NbWSi4 (Cmmm)
functional: SevenNet-0 (machine-learned potential)
lowest ω_opt(Γ) (< 0 if imaginary): 91.15 cm⁻¹

beta-Mn-type Al2Mo3C, B replacing C, 1/4 substitution
functional: MACE-MPA-0 (machine-learned potential)
ΔE_sub: -0.27 eV

Nb2TaHfN4 (#156), neutral Ta on the Nb site (site 1 of 2), 32 atoms/cell
functional: DFT (PBEsol)
DOS within ~0.4 eV of EF: 0.235 states/eV per atom

CdCl2-type NiI2 (R-3m), neutral Li interstitial, 24-atom cell
functional: r²SCAN+rVV10
remark: doubtful
total spin magnetic moment of the cell: 0.000 μ_B
largest local magnetic moment (spin contribution): 1.348 μ_B

ZnHg2TeS2 (#44), (100)-oriented surface, 6.4 Å slab
functional: HSE06 hybrid DFT
calculated direct gap Eg,dir: 2.073 eV

ZrHfN (#31), neutral Hf vacancy, 24 atoms/cell
functional: r2SCAN meta-GGA
DOS within ~0.4 eV of EF: 0.515 states/eV per atom

ordered Mg0.5Zn0.5O (#156), Br replacing O (site 6 of 6), 1/18 substitution
functional: DFT (PBEsol)
remark: doubtful
ΔE_sub: 3.16 eV

trigonal Te (P3121), (0001) surface, 4.0 Å film
functional: DFT (PBE)
WF: 4.12 eV
experiment: Te (P3121): work function = 4.7 eV (contact potential)

ZrRe2 (P63/mmc), (10-10) surface, 9.2 Å film
functional: DFT (PBE)
surface energy per unit area: 2.73 J m-2

MoTi3CN (#44), (010)-oriented surface, 4.2 Å slab
functional: DFT-LDA
DOS within ~0.2 eV of EF: 0.819 states/eV per atom

Zn4TeS2Se (#6)
functional: DFT (PBEsol)
heat of formation: -0.62 eV atom⁻¹

Ni3Co4VSi4 (#6), neutral Si on the Ni site (site 3 of 3), 24 atoms/cell
functional: DFT (PBEsol)
DOS within ~0.4 eV of EF: 0.753 states/eV per atom

Al2CuRh (#123), Fe replacing Rh, x_Fe = 12.5%
functional: DFT (PBE)
lattice constant a: 2.993 Å
unit-cell parameter c: 6.008 Å
avg. dopant–NN distance (8 neighbors): 2.539 Å
change in cell volume per atom: -0.832 %

CoRu6Mo3 (#156), Cr replacing Mo (site 1 of 3), x_Cr = 16.7%
functional: DFT (PBEsol)
spin polarization near the Fermi level: -1.93 %
largest local magnetic moment (spin contribution): 1.304 μ_B

ZnHgSeTe (R3m), (11-20) surface, 6.4 Å film
functional: PBEsol+D3
calculated Eg: 1.21 eV

hexagonal close-packed Ni, (11-20)-oriented surface, 5.0 Å slab
functional: DFT (PBE)
remark: doubtful
DOS within ~0.2 eV of EF: 1.976 states/eV per atom